Compound & Case & Theory & Remark & Result \\
\hline
amorphous phase of InGaZnO4 (270 K/ps quench) & O atom (bonded to 2 In, 1 Ga and 1 Zn; 3.92 Å from the defect) at an O vacancy holding one H (charge +1; as H on metal; the missing O was bonded to 1 In and 2 Zn; nearest metals Zn at 1.8 Å, In at 2.2 Å, Zn at 2.3 Å, In at 2.8 Å and Ga at 3.1 Å) & r2SCAN & not checked against measurements; a learned potential made the glass; includes a lasting rearrangement of the glass; without the cell's charged background, about 0.2 eV higher per unit of positive charge; with the core hole its sign may differ & initial-state O 1s binding energy relative to the average for oxygen in the defect-free film -0.01 eV; initial-state O 1s core-level binding energy shift relative to the same atom in the defect-free structure -0.06 eV \\
amorphous In-Zn oxide (In:Zn = 1:1) & O atom (bonded to 4 Zn; to 1 In and 3 Zn without the defect; 2.85 Å from the defect) at interstitial H (charge -1; as a hydroxyl; nearest metals Zn at 2.4 Å, Zn at 2.6 Å, Zn at 2.7 Å, Zn at 2.7 Å and Zn at 2.9 Å) & r2SCAN & not checked against measurements; a learned potential made the glass; it may ionize in a larger cell; metals trap two of the electrons, and in HSE06 such forms are almost never as stable as charge +1; includes a lasting rearrangement of the glass; without the cell's charged background, about 0.2 eV higher per unit of positive charge; with the core hole its sign may differ & initial-state O 1s binding energy relative to the average for oxygen in the defect-free film -0.03 eV; initial-state O 1s core-level binding energy shift relative to the same atom in the defect-free structure -0.10 eV \\
amorphous oxide of Ga and Zn in the atomic ratio 5:1 & O atom (bonded to 1 Ga and 3 Zn; 2.28 Å from the defect) at interstitial H (charge +1; as a hydroxyl; nearest metals Ga at 2.5 Å, Ga at 2.5 Å, Zn at 2.5 Å, Zn at 2.5 Å and Ga at 2.6 Å) & r2SCAN & not checked against measurements; a learned potential made the glass; includes a lasting rearrangement of the glass; without the cell's charged background, about 0.2 eV higher per unit of positive charge; with the core hole its sign may differ & initial-state O 1s binding energy relative to the average for oxygen in the defect-free film 0.14 eV; initial-state O 1s core-level binding energy shift relative to the same atom in the defect-free structure 0.05 eV \\
amorphous mixed oxide of indium, gallium and zinc in the atomic proportions 2:2:1 & O atom (bonded to 4 In; 2.73 Å from the defect) at interstitial H (charge -1; as a hydroxyl; nearest metals Ga at 2.6 Å, In at 2.6 Å, Ga at 2.6 Å, In at 2.7 Å and Ga at 3.1 Å) & r2SCAN & not checked against measurements; a learned potential made the glass; it may ionize in a larger cell; metals trap two of the electrons, and in HSE06 such forms are almost never as stable as charge +1; without the cell's charged background, about 0.2 eV higher per unit of positive charge; with the core hole its sign may differ & initial-state O 1s binding energy relative to the average for oxygen in the defect-free film 0.06 eV; initial-state O 1s core-level binding energy shift relative to the same atom in the defect-free structure -0.08 eV \\
amorphous mixed oxide of indium, gallium and zinc in the atomic proportions 1:2:1 & O atom (bonded to 1 In and 3 Zn; 2.46 Å from the defect) at an O vacancy holding two H (charge +2; as one H on metal and a hydroxyl; the missing O was bonded to 1 In, 2 Ga and 1 Zn; nearest metals Ga at 1.7 Å, Ga at 2.2 Å, In at 2.4 Å, Zn at 2.5 Å and Zn at 3.6 Å) & r2SCAN & not checked against measurements; a learned potential made the glass; without the cell's charged background, about 0.2 eV higher per unit of positive charge; with the core hole its sign may differ & initial-state O 1s binding energy relative to the average for oxygen in the defect-free film 0.13 eV; initial-state O 1s core-level binding energy shift relative to the same atom in the defect-free structure 0.24 eV \\
a-Ga2O3 & O atom (bonded to 3 Ga; 3.29 Å from the defect) at an O vacancy (charge +2; the missing O was bonded to 2 Ga; nearest metals Ga at 2.4 Å, Ga at 2.7 Å, Ga at 3.0 Å, Ga at 3.3 Å and Ga at 3.5 Å) & r2SCAN & not checked against measurements; a learned potential made the glass; without the cell's charged background, about 0.2 eV higher per unit of positive charge; with the core hole its sign may differ & initial-state O 1s binding energy relative to the average for oxygen in the defect-free film 0.26 eV; initial-state O 1s core-level binding energy shift relative to the same atom in the defect-free structure 0.16 eV \\
amorphous mixed oxide of indium, gallium and zinc in the atomic proportions 1:1:4 & O atom (bonded to 3 Zn; 3.17 Å from the defect) at an O vacancy (charge +2; the missing O was bonded to 1 In and 3 Zn; nearest metals Zn at 1.9 Å, Zn at 2.1 Å, In at 2.2 Å, Zn at 2.5 Å and Zn at 3.6 Å) & r2SCAN & not checked against measurements; a learned potential made the glass; without the cell's charged background, about 0.2 eV higher per unit of positive charge; with the core hole its sign may differ & initial-state O 1s binding energy relative to the average for oxygen in the defect-free film -0.13 eV; initial-state O 1s core-level binding energy shift relative to the same atom in the defect-free structure 0.21 eV \\
amorphous mixed oxide of indium, gallium and zinc in the atomic proportions 4:2:3 & O atom (bonded to 4 In; 3.84 Å from the defect) at interstitial H (charge -1; as a hydroxyl; nearest metals Zn at 2.4 Å, In at 2.6 Å, In at 2.6 Å, In at 3.0 Å and In at 3.0 Å) & r2SCAN & not checked against measurements; a learned potential made the glass; it may ionize in a larger cell; metals trap two of the electrons, and in HSE06 such forms are almost never as stable as charge +1; includes a lasting rearrangement of the glass; without the cell's charged background, about 0.2 eV higher per unit of positive charge; with the core hole its sign may differ & initial-state O 1s binding energy relative to the average for oxygen in the defect-free film -0.15 eV; initial-state O 1s core-level binding energy shift relative to the same atom in the defect-free structure -0.21 eV \\
amorphous In-Ga-Zn oxide (In:Ga:Zn = 4:1:1) & O atom (bonded to 3 In and 1 Zn; 2.60 Å from the defect) at an O vacancy holding one H (charge -1; as H on metal; the missing O was bonded to 2 In, 1 Ga and 1 Zn; nearest metals Zn at 1.8 Å, In at 1.8 Å, Zn at 2.5 Å, In at 2.7 Å and In at 3.5 Å) & r2SCAN & not checked against measurements; a learned potential made the glass; it may ionize in a larger cell; metals trap two of the electrons, and in HSE06 such forms are almost never as stable as charge +1; without the cell's charged background, about 0.2 eV higher per unit of positive charge; with the core hole its sign may differ & initial-state O 1s binding energy relative to the average for oxygen in the defect-free film 0.06 eV; initial-state O 1s core-level binding energy shift relative to the same atom in the defect-free structure 0.18 eV \\
amorphous mixed oxide of indium, gallium and zinc in the atomic proportions 1:3:2 & O atom (bonded to 2 Ga and 1 Zn; 3.65 Å from the defect) (the higher in shift of 2 such) at interstitial H (charge -1; as H on metal; nearest metals Ga at 1.6 Å, Ga at 2.4 Å, Zn at 2.4 Å, Ga at 2.8 Å and Zn at 2.9 Å) & r2SCAN & not checked against measurements; a learned potential made the glass; usually not the lowest form at this charge; includes a lasting rearrangement of the glass; without the cell's charged background, about 0.2 eV higher per unit of positive charge; with the core hole its sign may differ & initial-state O 1s binding energy relative to the average for oxygen in the defect-free film -0.01 eV; initial-state O 1s core-level binding energy shift relative to the same atom in the defect-free structure 0.40 eV \\
amorphous In-Ga-Zn oxide (In:Ga:Zn = 10:1:1) & O atom (neighbours Ga at 2.05 Å (which has 6 O), In at 2.13 Å (6 O), In at 2.15 Å (5 O), In at 2.19 Å (6 O)), defect-free, quenched sample 3 & r2SCAN & not checked against measurements; a learned potential made the glass & initial-state O 1s binding energy relative to the average for oxygen in the defect-free film 0.40 eV \\
amorphous In-Zn oxide (In:Zn = 1:5) & O atom (bonded to 4 Zn; 3.00 Å from the defect) (the higher in shift of 2 such) at interstitial H (charge -1; as a hydroxyl; nearest metals Zn at 2.3 Å, Zn at 2.3 Å, In at 2.5 Å, Zn at 2.6 Å and Zn at 2.6 Å) & r2SCAN & not checked against measurements; a learned potential made the glass; it may ionize in a larger cell; metals trap two of the electrons, and in HSE06 such forms are almost never as stable as charge +1; includes a lasting rearrangement of the glass; without the cell's charged background, about 0.2 eV higher per unit of positive charge; with the core hole its sign may differ & initial-state O 1s binding energy relative to the average for oxygen in the defect-free film -0.38 eV; initial-state O 1s core-level binding energy shift relative to the same atom in the defect-free structure 0.02 eV \\
amorphous mixed oxide of indium, gallium and zinc in the atomic proportions 5:1:6 & O atom (bonded to 2 In and 1 Zn; 2.70 Å from the defect) at an O vacancy holding one H (charge +1; as H on metal; the missing O was bonded to 1 In, 1 Ga and 1 Zn; nearest metals Ga at 1.8 Å, Zn at 2.0 Å, In at 2.5 Å, Zn at 3.3 Å and In at 3.8 Å) & r2SCAN & not checked against measurements; a learned potential made the glass; without the cell's charged background, about 0.2 eV higher per unit of positive charge; with the core hole its sign may differ & initial-state O 1s binding energy relative to the average for oxygen in the defect-free film -0.23 eV; initial-state O 1s core-level binding energy shift relative to the same atom in the defect-free structure 0.01 eV \\
amorphous mixed oxide of indium, gallium and zinc in the atomic proportions 1:3:6 & O atom (bonded to 1 In, 1 Ga and 2 Zn; 3.66 Å from the defect) at an O vacancy (charge +2; the missing O was bonded to 4 Zn; nearest metals Zn at 2.2 Å, Zn at 2.3 Å, Zn at 2.5 Å, Zn at 2.6 Å and Zn at 2.7 Å) & r2SCAN & not checked against measurements; a learned potential made the glass; without the cell's charged background, about 0.2 eV higher per unit of positive charge; with the core hole its sign may differ & initial-state O 1s binding energy relative to the average for oxygen in the defect-free film 0.09 eV; initial-state O 1s core-level binding energy shift relative to the same atom in the defect-free structure 0.15 eV \\
amorphous oxide of In and Ga in the atomic ratio 3:1 & O atom (neighbours In at 2.08 Å (which has 5 O), In at 2.08 Å (5 O), In at 2.13 Å (6 O)), pristine structure from quench run 2 & r2SCAN & not checked against measurements; a learned potential made the glass & initial-state O 1s binding energy relative to the average for oxygen in the defect-free film 0.17 eV \\
amorphous mixed oxide of indium, gallium and zinc in the atomic proportions 1:1:2 & O atom (bonded to 1 Ga and 2 Zn; 3.45 Å from the defect) at an O vacancy holding one H (charge +1; as H on metal; the missing O was bonded to 1 In, 1 Ga and 2 Zn; nearest metals Zn at 2.0 Å, Zn at 2.0 Å, In at 2.2 Å, Ga at 2.5 Å and Zn at 3.4 Å) & r2SCAN & not checked against measurements; a learned potential made the glass; without the cell's charged background, about 0.2 eV higher per unit of positive charge; with the core hole its sign may differ & initial-state O 1s binding energy relative to the average for oxygen in the defect-free film -0.20 eV; initial-state O 1s core-level binding energy shift relative to the same atom in the defect-free structure 0.04 eV \\